compound & symmetry & system & theory & density of states within about 0.4 eV of the Fermi energy [states/eV per atom] \\
\hline
Al3NbTi2 & Cmmm, No. 65 & substitutional indium on the aluminum site (next to 4 Al, 2 Nb and 6 Ti), substitution level 1/18 & DFT-HSE06 & 0.457 \\